Calculated properties

MgZnGe2O6 (R3) | WC (remark: doubtful: it includes the strain energy of another functional's geometry) | enthalpy of mixing ΔH_mix from the R-3 end members MgGeO3 and ZnGeO3 -3.080 meV per atom